Simulation summary

CoCu2 [P2/m], (001) surface, 6.2 Å film / DFT-HSE06 (remark: doubtful: the run may have ended in a false, metastable or unconverged electronic or spin state) / density of states within about 0.2 eV of the Fermi level: 0.273 states/eV per atom / spin polarisation near the Fermi level: -13.89 % / largest spin moment on one atom: 2.281 μB
(010)-oriented orthorhombic TiNi₂CuAl₂ surface [No. 38], 4.2 Å film / DFT-HSE06 (remark: doubtful: it includes the strain energy of another functional's geometry) / surface energy: 1.59 J/m²